Formula  Space group  System  Theory  Result
ZrV₂Se₆  P3̄1m, #162  -  rev-vdW-DF2  formation energy from the elements -0.9 eV per atom
MgHg₄S₅  P3m1, #156  ordered P3m1 structure with 10% unlike-atom pairs  r²SCAN  atomic volume 25 Å3/atom
Pb₂SnTiO₆  Fm3̄m, #225  -  AM05  theoretical direct band gap 2.620 eV
Hf₂NbVN₄  Cm, #8  -  r²SCAN  cell parameter a 10.29 Å; unit-cell edge length b 3.121 Å; cell length c 5.527 Å; ρ 10.61 g cm⁻³; average nearest-neighbor distance 2.126 Å